Calculated properties

Within DFT-PBEsol, cubic Au2Li (Fd-3m) (remark: doubtful) is found to have a mean distance d_avg of the 6 nearest atoms from the Au site of 2.709 Å.

Ce2CuAuO2S2 (P21/m) was studied in DFT-PBEsol, where its mean distance d_avg of the 6 nearest atoms from the Au site equals 2.704 Å.